DFT results

Task: estimate the PBEsol result for CuHg2GaTe3S (Cm).
Answer: enthalpy of mixing ΔH_mix from the I-42m end members CuHg2GaS4 and CuHg2GaTe4 17.62 meV atom⁻¹